Simulation summary

Compound & Symmetry & System & Method & Remark & Magnetic moment per atom [μB per atom] \\
\hline
TbCuSb2 & P4/nmm & - & MS-B86bl & - & 1.46 \\
tetragonal LaCoGeN(100) surface & P4/nmm & 3.8 Å thick & PBEsol+SOC & - & 0.20 \\
tetragonal ScMnRuSi$_{2}$(100) surface & I$\bar{4}$m2 & 3.9 Å thick & HSEsol & - & 0.81 \\
orthorhombic Sc$_{3}$Mn$_{2}$IrGe$_{3}$ & Amm2 & - & BLYP & - & 0.60 \\
CoAlGe & P4/nmm & (100) surface, 11.7 Å film & DFT-LDA & - & 0.03 \\
Fe3Ir & - & (100) film, about 8 Å thick ({0001} on the underlying hexagonal axes), with Ru for the outermost Fe & DFT-LDA & - & 0.14 \\
PbMnBr4 & P2/m & sheet, 3 layers & LDA+U & - & 0.83 \\
cubic Mn$_{4}$CuS$_{8}$(001) surface & F$\bar{4}$3m & 9.2 Å thick & HSEsol & not the ground state & 1.00 \\